DFT results

B3 AlP, Be_Al center, using elemental reference phases for the atomic chemical potentials; HSE06 (remark: not checked against measurements); defect formation energy at mid-gap: 1.25 eV; most stable charge state with the Fermi level at midgap: -1 e; formation energy E_f of the defect with charge 0 for a Fermi level at the top of the valence band: 2.19 eV; formation energy E_f of the defect with charge -1 for a Fermi level at the top of the valence band: 2.39 eV